crystal  functional  remark  result
amorphous Al70B25Zr5 oxide  r2SCAN+rVV10  a learned potential made the glass; this method failed its lab check; its conductivities tend to be low  κ$_{AF}$ at 300 K 1.19 W m⁻¹ K⁻¹; coefficient of thermal diffusivity at 300 K 0.506 mm²/s
SiO$_{0.71}$N$_{0.86}$ glass  r2SCAN+rVV10  a learned potential made the glass  harmonic heat capacity at 500 K 0.961 J g⁻¹ K⁻¹; harmonic heat capacity at 600 K 1.03 J g⁻¹ K⁻¹
amorphous Ge44Zr31Nb18Si7 oxide  r2SCAN+rVV10  a learned potential made the glass  harmonic heat capacity at 100 K 0.201 J g⁻¹ K⁻¹; harmonic heat capacity at 150 K 0.303 J g⁻¹ K⁻¹; harmonic heat capacity at 200 K 0.383 J g⁻¹ K⁻¹; harmonic heat capacity at 250 K 0.444 J g⁻¹ K⁻¹; harmonic heat capacity at 300 K 0.491 J g⁻¹ K⁻¹; harmonic heat capacity at 400 K 0.555 J g⁻¹ K⁻¹
Si$_{0.49}$Sr$_{0.26}$Sc$_{0.25}$O$_{1.13}$N$_{0.32}$ glass  a learned potential  -  mass density (ρ) 3.451 g cm⁻³; atomic number density 72.461 atoms/nm³; average coordination number of the cations 5.210
amorphous Si64N36 at 2.362 g/cm³  r2SCAN+rVV10  a learned potential made the glass; this method failed its lab check; its conductivities tend to be low  Allen–Feldman κ at 100 K 0.407 W m⁻¹ K⁻¹; Allen–Feldman κ at 150 K 0.588 W m⁻¹ K⁻¹; Allen–Feldman κ at 200 K 0.705 W m⁻¹ K⁻¹; Allen–Feldman κ at 250 K 0.782 W m⁻¹ K⁻¹; Allen–Feldman κ at 400 K 0.898 W m⁻¹ K⁻¹; Allen–Feldman κ at 500 K 0.932 W m⁻¹ K⁻¹
amorphous Ga68In25Zn7 oxide  r2SCAN+rVV10  a learned potential made the glass  mass density (ρ) 5.63 g cm⁻³
amorphous Hf55Nb45 oxide  r2SCAN+rVV10  a learned potential made the glass  mass density (ρ) 6.98 g cm⁻³
amorphous In11Se89  r²SCAN  a learned potential made the glass  static dielectric constant 11.267
glassy Fe$_{79}$B$_{14}$W$_7$  r²SCAN  a learned potential made the glass  mass density (ρ) 8.61 g cm⁻³
amorphous Si92Al8 oxide  r²SCAN  a learned potential made the glass  ΔE$_f$ -2.924 eV/atom
C$_{70}$H$_{11}$Si$_{19}$ glass (2.460 g/cc)  r2SCAN+rVV10  a learned potential made the glass  harmonic heat capacity at 100 K 0.168 J g⁻¹ K⁻¹; harmonic heat capacity at 150 K 0.328 J g⁻¹ K⁻¹; harmonic heat capacity at 200 K 0.489 J g⁻¹ K⁻¹; harmonic heat capacity at 250 K 0.640 J g⁻¹ K⁻¹; harmonic heat capacity at 300 K 0.777 J g⁻¹ K⁻¹; harmonic heat capacity at 400 K 1.00 J g⁻¹ K⁻¹
C$_{20}$H$_8$N$_8$Si$_{64}$ glass (2.433 g/cc)  r2SCAN+rVV10  a learned potential made the glass; this method failed its lab check; its conductivities tend to be low  Allen–Feldman κ at 600 K 0.877 W m⁻¹ K⁻¹